SevenNet-l3i5 (machine-learned potential) predicts that MnCoZn4 (P4/mmm) (remark: doubtful: it relaxed to a cell whose proportions differ from the given one's by over 8%) has a bulk modulus of 101 GPa.
HSE06 predicts that AlAgScLi (F-43m, no. 216) has a bulk modulus of 79 GPa.
PET-MAD-S 1.6 (machine-learned potential) predicts that RbLiTeI6 (P312) has a bulk modulus of 11 GPa.
PBEsol predicts that Al2Ni2VTa (P-4m2, no. 115) has a bulk modulus of 162 GPa.